Calculated properties

- C34H22N6O14Zn4 [P-1, triclinic]: r2SCAN+rVV10 shifted to the HSE06 gap threshold energy for direct absorption of 1 per micrometer 4.34 eV, calculated E_onset − E_g 0.17 eV, threshold energy for direct absorption of 10 per micrometer 4.76 eV, direct optical absorption coefficient α at λ = 589 nm 0.00 per μm, theoretical maximum power conversion efficiency of a 0.5 μm thick solar cell from direct absorption 0.0 %
- Cs2C2 [P-62m]: r2SCAN shifted to the HSE06 gap threshold energy for direct absorption of 1 per micrometer 4.52 eV, calculated E_onset − E_g 0.41 eV, threshold energy for direct absorption of 10 per micrometer 5.02 eV, direct optical absorption coefficient α at λ = 589 nm 0.00 per μm, theoretical maximum power conversion efficiency of a 0.5 μm thick solar cell from direct absorption 0.0 %
- RbKB2F8 [R-3m, rhombohedral]: r2SCAN shifted to the HSE06 gap threshold energy for direct absorption of 1 per micrometer 11.03 eV, calculated E_onset − E_g 0.72 eV, threshold energy for direct absorption of 10 per micrometer 11.51 eV, direct optical absorption coefficient α at λ = 589 nm 0.00 per μm, theoretical maximum power conversion efficiency of a 0.5 μm thick solar cell from direct absorption 0.0 %
- CaCrSi2O6 [C2/c]: r2SCAN+U shifted to the HSE06 gap threshold energy for direct absorption of 1 per micrometer 3.12 eV, calculated E_onset − E_g 0.03 eV, threshold energy for direct absorption of 10 per micrometer 7.13 eV, direct optical absorption coefficient α at λ = 589 nm 0.00 per μm, theoretical maximum power conversion efficiency of a 0.5 μm thick solar cell from direct absorption 2.0 %
- C3H8N4O2S [P21/c]: r2SCAN+rVV10 shifted to the HSE06 gap threshold energy for direct absorption of 1 per micrometer 4.43 eV, calculated E_onset − E_g 0.07 eV, threshold energy for direct absorption of 10 per micrometer 4.55 eV, direct optical absorption coefficient α at λ = 589 nm 0.00 per μm, theoretical maximum power conversion efficiency of a 0.5 μm thick solar cell from direct absorption 0.0 %
- SnZnTl2F6 [R-3, rhombohedral]: r2SCAN shifted to the HSE06 gap threshold energy for direct absorption of 1 per micrometer 3.74 eV, calculated E_onset − E_g 0.04 eV, threshold energy for direct absorption of 10 per micrometer 3.92 eV, direct optical absorption coefficient α at λ = 589 nm 0.00 per μm, theoretical maximum power conversion efficiency of a 0.5 μm thick solar cell from direct absorption 0.4 %
- BaSr2CuF8 [P-1]: r2SCAN shifted to the HSE06 gap threshold energy for direct absorption of 1 per micrometer 5.75 eV, calculated E_onset − E_g 0.32 eV, threshold energy for direct absorption of 10 per micrometer 8.14 eV, direct optical absorption coefficient α at λ = 589 nm 0.00 per μm, theoretical maximum power conversion efficiency of a 0.5 μm thick solar cell from direct absorption 0.0 %
- ZrRb2SiO5 [Pnma, orthorhombic]: r2SCAN shifted to the HSE06 gap threshold energy for direct absorption of 1 per micrometer 5.36 eV, calculated E_onset − E_g 0.05 eV, threshold energy for direct absorption of 10 per micrometer 6.06 eV, direct optical absorption coefficient α at λ = 589 nm 0.00 per μm, theoretical maximum power conversion efficiency of a 0.5 μm thick solar cell from direct absorption 0.0 %
- C15H15NSe2 [P-1, triclinic]: r2SCAN+rVV10 shifted to the HSE06 gap threshold energy for direct absorption of 1 per micrometer 3.92 eV, calculated E_onset − E_g 0.12 eV, threshold energy for direct absorption of 10 per micrometer 4.86 eV, direct optical absorption coefficient α at λ = 589 nm 0.00 per μm, theoretical maximum power conversion efficiency of a 0.5 μm thick solar cell from direct absorption 0.1 %
- MoO3 [P6_3/m, hexagonal]: r2SCAN shifted to the HSE06 gap threshold energy for direct absorption of 1 per micrometer 4.53 eV, calculated E_onset − E_g 0.21 eV, threshold energy for direct absorption of 10 per micrometer 5.03 eV, direct optical absorption coefficient α at λ = 589 nm 0.00 per μm, theoretical maximum power conversion efficiency of a 0.5 μm thick solar cell from direct absorption 0.0 %
- TlBiCoF6 [P3]: r2SCAN+U shifted to the HSE06 gap threshold energy for direct absorption of 1 per micrometer 4.96 eV, calculated E_onset − E_g 0.20 eV, threshold energy for direct absorption of 10 per micrometer 5.71 eV, direct optical absorption coefficient α at λ = 589 nm 0.00 per μm, theoretical maximum power conversion efficiency of a 0.5 μm thick solar cell from direct absorption 0.0 %
- Rb3HoAs2O8 [P-3m1, trigonal]: r2SCAN shifted to the HSE06 gap (remark: 4f levels left out) threshold energy for direct absorption of 1 per micrometer 6.65 eV, calculated E_onset − E_g 0.92 eV, threshold energy for direct absorption of 10 per micrometer 6.97 eV, direct optical absorption coefficient α at λ = 589 nm 0.00 per μm, theoretical maximum power conversion efficiency of a 0.5 μm thick solar cell from direct absorption 0.0 %